Simulation summary

When wurtzite GaN with 25% Sr and 25% Si on the cation sublattice (zero stress, one Ga$_{24}$Sr$_{12}$Si$_{12}$N$_{48}$ special quasirandom structure (SQS), single-domain) is calculated with r2SCAN+rVV10 (remark: this method missed its lab check), the d$_{31}$ is -1.5 pm/V and the d$_{15}$ is -3.6 pm/V.